First-principles data

crystal; system; theory; remark; C_Q (e²qQ/h) of ¹⁷O [MHz]; quadrupolar asymmetry parameter ηQ
amorphous InGaZnO4; O atom (bonded to 1 Ga and 2 Zn at 1.79 to 2.05 Å), defect-free, quenched sample 3; DFT (r2SCAN); "such values missed their lab check; a learned potential made the glass; the sign means little, as η is near 1"; 4.44; 0.93